| crystal | space group | system | method | result | lab value |
|---|---|---|---|---|---|
| tetragonal BaWO<sub>4</sub> | - | - | WC | ΔH<sub>f</sub> -2.79 eV atom⁻¹ | formation enthalpy -402 kcal/mol (298 K) |
| rhombohedral Cd5 S3 Se3 Zn1 | #146 | neutral missing Cd atom (site 1 of 3), 24-atom supercell, referenced to the pure elements | r2SCAN meta-GGA | energy of formation 3.79 eV | - |